First-principles data

RuO4 adsorbed on Al-terminated RuAl(100) precovered with 16.7 H per nm², 1.07 nm² surface supercell
functional: rev-vdW-DF2
remark: this method missed its lab check on clean surfaces; the surface itself rearranges; the layer rearranges into a higher form than its reference, and a lower one may exist
adsorption energy E_ads (negative = bound): -7.34 eV
change in adsorption energy relative to the clean surface (positive = weaker binding): 0.53 eV

S adsorbed on clean Si(100)-p(2×2) with tilted dimers, 1.7 atoms/nm², reaction H2S(g) → S(surface) + H2(g), surface unit cell of 1.18 nm²
functional: RPBE//r2SCAN+rVV10
remark: r2SCAN+rVV10 missed its lab check on metals
mean reaction energy between zero coverage and this coverage: -1.27 eV